BaNi2P3 (Cmcm) by r²SCAN (remark: metallic, and in good metals electrons carry most of the heat) → bulk over shear modulus 1.83, longitudinal sound speed 4.59 km/s, transverse sound speed 2.58 km/s, mean sound speed 2.87 km/s, Debye temperature 319 K, minimum lattice thermal conductivity 0.75 W/(m K)
MnFePt2 (P4/mmm) by r²SCAN → elastic constant (C11) 340 GPa, elastic constant (C12) 81.4 GPa, elastic constant (C13) 158 GPa, elastic constant (C33) 293 GPa, elastic constant (C44) 118 GPa, elastic constant (C66) 67.7 GPa
Ag3Zn4 (Immm) by r²SCAN → colour CIELAB (L*) 88, colour CIELAB (a*) 0.00, colour CIELAB (b*) 3, colour CIELAB (C*) 3
BaSr4Ca5 (P4/mmm) by r²SCAN → log moment slope with log volume 1.26, hydrostatic bulk modulus 13.9 GPa
Rb2NaTiBr6 (C2/m) by r2SCAN+U+rVV10 → hole mass (along b) 2.9 m_e, hole mass (at 16° from a) 3.7 m_e, hole mass (at 16° from the normal to the ab plane) 8.3 m_e
CaMg6Zr (P4/mmm) by r²SCAN → nearest neighbours (Mg–Mg) 3.08 Å, nearest neighbours (Mg–Zr) 3.17 Å, nearest neighbours (Ca–Mg) 3.25 Å
EuZn2Ge2 (P4/nmm) by r²SCAN → mean Bader charge (Eu) 1.34 e, mean Bader charge (Zn) 0.08 e, mean Bader charge (Ge) -0.75 e
Tl3Tm3PaS8 (R-3m) by r2SCAN+rVV10 → electron mass (in the ab plane) 1.9 m_e, electron mass (along c) 1.4 m_e
Sr2Mg15Ag2 (R-3m) by r²SCAN → mean Bader basin volume (Sr) 23.4 Å³, mean Bader basin volume (Mg) 15.5 Å³, mean Bader basin volume (Ag) 36.5 Å³
Cs3Pu3SbSe8 (R-3m) by r2SCAN+rVV10 → net moment 0.93 μB/atom
Zr3Ir2Sn3 (P-62m) by r²SCAN → energy of formation -0.68 eV/atom
SnBi3 (Pmm2) by r2SCAN+rVV10 → unscreened plasma energy of free electrons 6.21 eV, least unscreened plasma energy over polarisations 4.28 eV, lowest plasmon 4.95 eV, width of clear window above plasmon 0.00 eV, plasmonic quality −ε1/ε2 at 633 nm 1.2, sunlight absorbed by an opaque piece 18 %
Ni2O3 (Ia-3) by r2SCAN+U → elastic constant (C11) 301 GPa, elastic constant (C12) 131 GPa, elastic constant (C44) 86.5 GPa
Nb2RhSi2 (C2/m) by r²SCAN → colour CIELAB (L*) 78, colour CIELAB (a*) 2, colour CIELAB (b*) 1, colour CIELAB (C*) 2
RbMoBr3Cl3 (Cm) by r2SCAN+U+rVV10 → site moments (Mo) 0.86 μB
KAsO2 (Pbcm) by r²SCAN → mean electron mass 2.30 m_e
Cs3NaZn2Sn2 (Pm) by r²SCAN → mean Bader charge (Cs) 0.67 e, mean Bader charge (Na) 0.77 e, mean Bader charge (Zn) -0.23 e, mean Bader charge (Sn) -1.16 e
La8RuRh2 (C2/m) by r²SCAN → resistivity times mean free path along worst axis 36.7 ×10⁻¹⁶ Ω m²
gamma-Cu3Sn by r²SCAN → unscreened plasma energy of free electrons 7.85 eV, lowest plasmon 13.57 eV, sunlight absorbed by an opaque piece 31 %, daylight through a 10 nm film 17 %, mean interband ε2 from 800 to 2500 nm 4.0
La3Ga2Ge2 (C2/m) by r²SCAN → states at the Fermi level per eV per atom of its element (La 5d) 0.76, states at the Fermi level per eV per atom of its element (La 4f) 0.080, states at the Fermi level per eV per atom of its element (Ga 4s) 0.016, states at the Fermi level per eV per atom of its element (Ga 4p) 0.25, states at the Fermi level per eV per atom of its element (Ge 4s) 0.006, states at the Fermi level per eV per atom of its element (Ge 4p) 0.26
Y4SeS3 (P63/mmc) by HSE → theoretical band gap 0.00 eV
W2CrAl (Immm) by r²SCAN → interband ε2 (3 eV) 26, interband ε2 (5 eV) 14
RbPuSnS3 (P21/m) by r2SCAN+rVV10 → energy above hull 42 meV/atom, cohesive energy 4.31 eV/atom, density 4.89 g/cm³, formation energy with spin-orbit coupling -1.417 eV/atom
YAu3 (Pmmn) by r²SCAN → bulk modulus 112 GPa